Simulation summary

Q: What does PET-MAD-S 1.6 (machine-learned potential) give for P substituting for Ge (next to 4 Pt) in Ti4Pt3NiGe4 in Amm2 (1 in 8)?
A: The energy of substitution is -0.2 eV.

Task: estimate the PBEsol result for Ru2Ni3AlSi4 in Cmmm.
Answer: volume per atom 12 Å^3/atom

Q: What does BLYP give for the (11-20) surface of GaPbIO6 in P312 (7.8 Å film)?
A: The ionisation energy is 6.7 eV.

Task: estimate the HSE06 result for the neutral V_O defect (site 4 of 4) in O4 Ti1 W1 in P2₁ (24-atom cell).
Answer: theoretical widest DOS gap near the Fermi level E_F 0.550 eV and theoretical E_LUMO − E_HOMO 0.550 eV